Calculated properties

According to LDA+SOC, Fe3Si4 [C2/m] has a N(E) within ~0.2 eV of EF of 0.985 states/eV per atom, a largest atomic spin magnetic moment of 0.899 Bohr magnetons and a largest magnitude of the atomic orbital moment μL of 0.037 Bohr magnetons.
At the r2SCAN+D3(BJ) level, Hf4S3Se3Te2 [P3m1] shows a unit cell dimension a of 3.745 Å and a c-axis length of 25.00 Å.
At the r2SCAN+D3(BJ)-ATM+SOC level, In at the Hg position (In_Hg) in Cs2 F5 Hg1 [P4/mmm] (1-in-4 replacement) shows a N(E) within ~0.4 eV of EF of 0.311 states/eV per atom.
According to DFT-PBEsol, Cd at the Al position (Cd_Al) (site 5 of 6) in Al2 As1 Sb1 [Pm] (doped with 16.7% cadmium) has a calculated energy of the lowest unoccupied state relative to the highest occupied state of 0.000 eV.